DFT results

crystal	case	functional	remark	result
interstitial O in amorphous InGaZnO4 (cooled at 270 K/ps)	at a site where it rests at charge 0 as a peroxide ion, with O bonded to Zn at 2.02 Å, Ga at 2.06 Å, and O bonded to Ga at 1.98 Å, Zn at 2.03 Å	r2SCAN	a learned potential made the glass; not checked against measurements, and a related check on crystals missed; the RPA puts such levels lower in energy; one site in one model; includes a lasting rearrangement of the glass	(2-/0) charge transition level below the CBM 1.00 eV
h-BN (monolayer, free-standing), defect: N_B	-	HSE06	the conduction band edge is a weakly bound state; such values missed their lab check	(0/+) charge transition level below the CBM 4.38 eV; (-/0) charge transition level below the CBM -0.12 eV
H_i defect in amorphous In-Ga-Zn oxide, cation ratio In:Ga:Zn = 3:1:1	average of all samples	HISS	a learned potential made the glass; not checked against measurements	energy below the CB edge at which the formation energies of the most stable +1 site and the most stable -1 site cross (hydride only for charge -1) -0.79 eV